Calculated properties

compound & symmetry & functional & magnetic moment per atom [μ_B/atom] \\
\hline
YCrAs2 & R-3m & PBE & 0.70 \\
IrMgSrBaO$_6$ & F$\bar{4}$3m & r2SCAN & 0.00 \\
YCaNaF$_6$ & P3 & HSE06 & 0.00 \\
LiIO$_3$ & P6$_3$ & r2SCAN+rVV10 & 0.00 \\
CdHgSe$_2$ & I$\bar{4}$2d & PBE & 0.00 \\
BeSiN$_2$ & Cmmm & r2SCAN & 0.00 \\
Zn$_4$CdS$_5$ & I$\bar{4}$ & PBE & 0.00 \\
Y$_2$Te$_3$ & Pnma & r2SCAN+rVV10 & 0.00 \\
Co2(PO4)F & I41/amd & r2SCAN & 0.00 \\
Y$_4$AsP$_2$ & R$\bar{3}$m & r2SCAN+rVV10 & 0.00 \\
TaCs3Se5 & P6_3/m & r2SCAN+rVV10 & 0.00 \\
MgAl2O3(OH)2 & C2/m & r2SCAN+D3 & 0.00 \\
Sr2TeCl2 & P-3m1 & r2SCAN & 0.00 \\
CrGaSr$_2$O$_5$ & Ima2 & r2SCAN+U & 0.00 \\
Y2Ni2In & P4/mbm & r2SCAN & 0.00 \\
Fe$_3$Nb$_2$Si & P6$_3$/mmc & r2SCAN & 0.00 \\